HSE06@PBE gives trigonal ordered Mg0.5Cd0.5Te(11-20) [P3m1, trigonal] (9.1-Å-thick slab) a computed Eg^dir of 2.896 eV.
DFT-PBEsol gives tetragonal YRu2Si2(100) [I4/mmm, tetragonal] (4.1-Å-thick slab) a WF of 4.41 eV.
RPBE predicts that the (11-20) surface of Cd2NF [R-3m] (6.9 Å film) has a WF of 3.95 eV.
DFT-PBEsol predicts that a neutral O vacancy in ZrO2 [P42/nmc] (24-atom cell, O-rich) has a formation energy of 6.01 eV.